Y2Se2Te [Immm, #71], I atom occupying a Te lattice site, 1/7 substitution by AM05 (remark: doubtful: it includes the strain energy of another functional's geometry) -> ΔE_sub 0.2 eV
CuSr2O2ClI (100) [I4mm, #107], 7.9 Å thick layer by HISS -> work function 4.7 eV
ZrCuP2 [P4/nmm, #129] by DFT (PBEsol) -> volume per atom 15 Å3/atom
Al2VCl8 [C2/c, #15], neutral Al vacancy, 44-atom supercell by sX-LDA -> calculated HOMO-LUMO gap 2.282 eV, total magnetization of the cell 9 Bohr magnetons, max. atomic spin moment ms 2.741 Bohr magnetons
SnAs4S7 [Cm, #8] by DFT-LDA (remark: doubtful: it includes the strain energy of another functional's geometry) -> formation energy from the elements -0.3 eV per atom
Sn3CuNi3 (010) [Cm, #8], 4.0 Å thick layer by r²SCAN+rVV10 -> DOS near EF (about ±0.2 eV) 0.855 states/eV per atom
Mo2V2Ge3Si5 [Amm2, #38], Hf atom occupying a vanadium lattice site (next to 3 Ge and 7 Si), 1/6 substitution by MS-B86bl (remark: doubtful: it includes the strain energy of another functional's geometry) -> ΔE_sub 0.4 eV
AlCo4Nb [F-43m, #216], Zn atom occupying an Al lattice site, 1/4 substitution by DFT (r2SCAN) -> a-axis lattice constant 6.687 Å, mean dopant–neighbour distance over the 16 closest atoms 2.791 Å, change in average atomic volume -0.092 %